Computed values

According to PBEsol+DMFT, Cr3Pt13 (space group Amm2) (remark: not the ground state) has a theoretical band gap of 0.0 eV.
At the HSE level, F5 H1 Hf1 K2 (space group No. 38) (at 16 gigapascals) shows a theoretical band gap of 7.1 eV.
At the GGA-PBEsol level, the Co-Cu compound Co4Cu3 (space group No. 139) (uniaxial strain ∥ [100]: -1%) shows a theoretical band gap of 0.0 eV.
According to HSE, Ga2 O8 Sb1 Ta1 (space group No. 65) (at 3 gigapascals) has a theoretical band gap of 3.5 eV.
At the DD-r2SCANH level, Ca1 Hf1 N2 O8 (space group No. 147) shows a theoretical band gap of 6.9 eV.
According to HSE, Cd5HgS5Te (space group P3m1) (at 4 GPa) has a theoretical band gap of 0.5 eV.
At the HSE level, ordered Mg0.5Zn0.5Ag (space group No. 123) (at the lattice parameters of MgAg2Sn) shows a theoretical band gap of 0.0 eV.
According to HSE, InGa3AsP3 (space group Amm2) has a theoretical band gap of 1.4 eV.
According to HSE, ordered In0.6Al0.2Ga0.2P0.2As0.8 (space group No. 5) ((100) in-plane biaxial strain of -4.5%) has a theoretical band gap of 1.2 eV.
According to HSE, the Ir-Cu-Ni-Al compound IrCuNi2Al4 (space group No. 166) has a theoretical band gap of 0.0 eV.
At the HSE level, Ca5Au4Mg (space group P4/mmm) (+2.4% uniaxial strain along [001]) shows a theoretical band gap of 0.0 eV.
At the GFN1-xTB (tight binding) level, W2S3Se (space group R3m) (R3m order with 5% unlike pairs) shows a theoretical band gap of 1.5 eV.